{"compound": "aqueous oxidation of the Ge-Ge bond of GeH3-GeH3 (a cluster model of germanium) by HO2⁻", "system": "microsolvated by 3 additional waters, 1 mol/L etchant, concerted oxidation", "method": "LC-ωPBE-D3(BJ)/SMD//B3LYP-D4", "remark": "this method missed its lab check; the change with temperature is unreliable; ωB97M-V's barriers for Ge and SiGe are far above those from measured etch rates", "log₁₀(k_TST/s⁻¹) per bond (80 °C, [etchant] = 1 M)": -10.7}
{"compound": "the aqueous oxidation of the Si-Si bond of Si(SiH3)2F-SiH3 (a cluster model of silicon) by HO2⁻", "system": "3 further explicit waters, etchant at 1 mol/L, multistep oxidation", "method": "DLPNO-CCSD(T)/CBS//B3LYP-D4 plus ωB97M-V/SMD solvation", "remark": "this method missed its lab check; the change with temperature is unreliable; rough, as its top isn't a saddle", "log₁₀(k_TST/s⁻¹) per bond (80 °C, [etchant] = 1 M)": 6.8}
{"compound": "the aqueous cleavage of the In-O bond of [In(OH)3-OSi(OH)3]⁻ (a cluster model of a silicate of In) by HCl", "system": "3 further explicit waters, etchant at 1 mol/L, its parts already together, a path on which the metal first binds the new group", "method": "ωB97M-V/C-PCM//B3LYP-D4", "remark": "this method missed its lab check; the change with temperature is unreliable; the metal has fewer neighbors than in many solids, so may react far more easily than its film; the metal may hold too few waters; ωB97M-V's barriers on metals are below measured ones; forms with a further bridge, which can be much lower, were left out", "log₁₀(k_TST/s⁻¹) per bond (80 °C, [preassociated etchant] = 1 M)": 7.2}
{"compound": "the aqueous cleavage of the Si-O bond of Si(OH)3-OSiH3 (a cluster model of SiO2) by H3PO4 with H3O⁺", "system": "3 further explicit waters, etchant at 1 mol/L, its parts already together, associative path", "method": "r2SCAN-D4/SMD//B3LYP-D4", "remark": "this method missed its lab check; the change with temperature is unreliable; a lower path may exist", "log₁₀(k_TST/s⁻¹) per bond (80 °C, [preassociated etchant] = 1 M)": 1.8, "log₁₀(k_TST/s⁻¹) per bond (160 °C, [preassociated etchant] = 1 M)": 1.9}
{"compound": "HF/AcOH-induced Si–O scission in Si(OH)F2-OSiH3 (a cluster mimicking SiO2) in aqueous medium", "system": "associative mechanism, 3 additional explicit waters, preformed etchant complex at 1 mol/L", "method": "r2SCAN-D4/SMD//B3LYP-D4", "remark": "this method missed its lab check; the change with temperature is unreliable", "log₁₀(k_TST/s⁻¹) per bond (80 °C, [preassociated etchant] = 1 M)": 7.2}
{"compound": "the aqueous cleavage of the Si-O bond of Si(CH3)(OH)2-OSi(OH)3 (a cluster model of a low-k organosilicate) by F⁻", "system": "3 further explicit waters, etchant at 1 mol/L, associative path", "method": "ωB97M-V/C-PCM//B3LYP-D4", "remark": "this method missed its lab check; the change with temperature is unreliable", "log₁₀(k_TST/s⁻¹) per bond (80 °C, [etchant] = 1 M)": 2.5}
{"compound": "HF-assisted B–F bond hydrolysis in aqueous [B(OH)3-F]⁻", "system": "3 more waters included explicitly, 1 mol dm⁻³ etchant, proceeds dissociatively", "method": "DLPNO-CCSD(T)/CBS//B3LYP-D4 plus ωB97M-V/SMD solvation", "remark": "this method missed its lab check; the change with temperature is unreliable", "log₁₀(k_TST/s⁻¹) per bond (80 °C, [etchant] = 1 M)": 4.9}
{"compound": "the aqueous cleavage of the Si-N bond of Si(NH2)2F-NHSiH3 (a cluster model of silicon nitride) by HF", "system": "2 further explicit waters, etchant at 1 mol/L, associative path", "method": "PBE0-D3(BJ)/SMD//B3LYP-D4", "remark": "this method missed its lab check; the change with temperature is unreliable; probably overstates the barrier, as another protonated group would leave first; ωB97M-V's Si-N barriers are far below those from measured etch rates", "log₁₀(k_TST/s⁻¹) per bond (80 °C, [etchant] = 1 M)": 4.2}
{"compound": "F⁻-induced Si–Si bond scission in the silicon model cluster Si(SiH3)2(OH)–SiH3 in water", "system": "1 further explicit water, etchant at 1 mol/L, associative path", "method": "ωB97M-V/C-PCM//B3LYP-D4", "remark": "this method missed its lab check; the change with temperature is unreliable; B3LYP-D4 and ωB97M-V disagree, so the saddle may be misplaced; with so few waters the separated reactants lie too high, so the etchant seems too reactive", "log₁₀(k_TST/s⁻¹) per bond (80 °C, [etchant] = 1 M)": 9.0}
{"compound": "the aqueous cleavage of the Y-O bond of Y(OH)2(H2O)-OY(OH)2(H2O) (a cluster model of Y2O3) by acid hydrolysis with H3O⁺", "system": "3 further explicit waters, etchant at 1 mol/L, hydrolysis", "method": "PBE0-D3(BJ)/SMD//B3LYP-D4", "remark": "this method missed its lab check; the change with temperature is unreliable; the metal has fewer neighbors than in many solids, so may react far more easily than its film; the metal may hold too few waters; ωB97M-V's barriers on metals are below measured ones; forms with a further bridge, which can be much lower, were left out", "log₁₀(k_TST/s⁻¹) per bond (80 °C, [etchant] = 1 M)": 5.5, "log₁₀(k_TST/s⁻¹) per bond (160 °C, [etchant] = 1 M)": 6.5}
{"compound": "the aqueous cleavage of the Si-N bond of Si(NH2)3-NH2 (a cluster model of silicon nitride) by HO2⁻ (keeping its O-O bond)", "system": "3 further explicit waters, etchant at 1 mol/L, associative path", "method": "PBE0-D3(BJ)/SMD//B3LYP-D4", "remark": "this method missed its lab check; the change with temperature is unreliable; ωB97M-V's Si-N barriers are far below those from measured etch rates", "log₁₀(k_TST/s⁻¹) per bond (80 °C, [etchant] = 1 M)": 4.1}
{"compound": "the aqueous cleavage of the Si-Ge bond of Si(GeH3)(OH)2-GeH3 (a cluster model of SiGe) by HF2⁻", "system": "3 further explicit waters, etchant at 1 mol/L, associative path", "method": "PBE0-D3(BJ)/SMD//B3LYP-D4", "remark": "this method missed its lab check; the change with temperature is unreliable; ωB97M-V's barriers for Ge and SiGe are far above those from measured etch rates", "log₁₀(k_TST/s⁻¹) per bond (80 °C, [etchant] = 1 M)": 2.9}
{"compound": "the aqueous cleavage of the Ga-O bond of Ga(OH)2(H2O)-OGa(OH)2(H2O) (a cluster model of Ga2O3) by HF", "system": "3 further explicit waters, etchant at 1 mol/L, a path on which the metal first binds the new group", "method": "r2SCAN-D4/SMD//B3LYP-D4", "remark": "this method missed its lab check; the change with temperature is unreliable; the metal has fewer neighbors than in many solids, so may react far more easily than its film; the metal may hold too few waters; ωB97M-V's barriers on metals are below measured ones; forms with a further bridge, which can be much lower, were left out", "log₁₀(k_TST/s⁻¹) per bond (80 °C, [etchant] = 1 M)": 8.2}
{"compound": "aqueous-phase rupture of the Si–O linkage in Si(OH)3-OSiH3, a cluster mimicking SiO2, by a pair of HF molecules", "system": "associative mechanism, 3 additional explicit waters, preformed etchant complex at 1 mol/L", "method": "ωB97M-V/C-PCM//B3LYP-D4", "remark": "this method missed its lab check; the change with temperature is unreliable", "log₁₀(k_TST/s⁻¹) per bond (80 °C, [preassociated etchant] = 1 M)": 1.3}
{"compound": "Si-O bond breaking by HF2⁻(aq) in SiO2 modeled as a Si(OH)3-OSi(OH)F2 cluster", "system": "3 additional explicit H₂O, etchant at 1 mol L⁻¹, associative reaction path", "method": "PBE0-D3(BJ)/SMD//B3LYP-D4", "remark": "this method missed its lab check; the change with temperature is unreliable", "log₁₀(k_TST/s⁻¹) per bond (80 °C, [etchant] = 1 M)": 6.6}
{"compound": "aqueous-phase H2O2/NH3 oxidation of the Si–Si bond in a Si(SiH3)F2-SiH3 cluster representing silicon", "system": "nonconcerted oxidation, 3 additional explicit H₂O, 1 M preformed etchant complex", "method": "r2SCAN-D4/SMD//B3LYP-D4", "remark": "this method missed its lab check; the change with temperature is unreliable", "log₁₀(k_TST/s⁻¹) per bond (80 °C, [preassociated etchant] = 1 M)": 8.5}